Computed values

Calculations on BaPbMnO4 (I4mm) with HISS yield a net moment of 0.00 μB/atom.

Calculations on Ni$_{3}$Pt$_{5}$Co$_{2}$ (C2/m, no. 12) (under biaxial strain of -0.8% in the (001) plane) with DFT-PBEsol yield a net moment of 0.77 μB/atom.

Calculations on Au$_{2}$V (Cmcm, no. 63) (under biaxial strain of +1.2% in the (010) plane) with vdW-DF2 yield a net moment of 0.00 μB/atom.

Calculations on Pt$_{3}$VSe$_{4}$Te$_{4}$ (P3m1, no. 156) (in the ferromagnetic phase) with rVV10 yield a net moment of 0.13 μB/atom.